Simulation summary

Q: What does rev-vdW-DF2//r2SCAN+rVV10 give for the etch step CCl4(g) → CCl (on 3 W) + 3 Cl (each on 3 W) (CCl4 breaking its C-Cl bond) on pristine W(110) surface (1.13 nm² surface cell) (remark: not checked against measurements)?
A: The E(product) − E(separated reactants) is -8.46 eV.

Q: What does LAK on r2SCAN geometries give for an In atom (bonded to 6 O; 3.92 Å from the defect) at an O vacancy (charge 0; the missing O was bonded to 2 In, 1 Ga and 1 Zn; nearest metals Zn at 1.4 Å, In at 2.3 Å, In at 2.4 Å, Ga at 2.4 Å and Zn at 3.5 Å) in amorphous mixed oxide of indium, gallium and zinc in the atomic proportions 2:1:1 (remark: such values missed their lab check, which had only other elements; a learned potential made the glass; it may ionize in a larger cell)?
A: The C_Q (e²qQ/h) of ¹¹⁵In is 343 MHz.

Q: What does r2SCAN meta-GGA give for an O atom (bonded to 4 Zn; 3.83 Å from the defect) at an O vacancy (charge +2; the missing O was bonded to 1 Ga and 2 Zn; nearest metals Zn at 1.9 Å, Ga at 2.4 Å, Zn at 2.5 Å, Ga at 2.8 Å and Zn at 3.6 Å) in amorphous mixed oxide of indium, gallium and zinc in the atomic proportions 1:3:6 (remark: such values missed their lab check; a learned potential made the glass; the sign means little, as η is near 1)?
A: The ¹⁷O quadrupolar coupling constant C_Q is -2.38 MHz and the η_Q is 0.97.

Task: estimate the HSE06 on r2SCAN geometries result for a Zn atom (neighbours O at 1.93, 1.97 and 1.99 Å; nearest metal Ga at 2.96 Å; 1.99 Å from the defect) at an O vacancy (charge +1; the missing O was bonded to 2 Ga and 1 Zn; nearest metals Ga at 1.9 Å, Zn at 2.0 Å, Ga at 2.2 Å, Ga at 3.2 Å and Ga at 3.5 Å) in amorphous Ga-Zn-O with Ga:Zn = 2:1 (remark: not checked against measurements; a learned potential made the glass; the isotropic part lacks core polarization; this form is never the stable one in HSE06).
Answer: contact hyperfine coupling to the Zn-67 nucleus 45.0 MHz, smallest-magnitude principal value of the ⁶⁷Zn hyperfine tensor 39.6 MHz, intermediate-magnitude principal component of the zinc-67 hyperfine interaction 41.1 MHz and largest-magnitude ⁶⁷Zn A-tensor principal component 54.3 MHz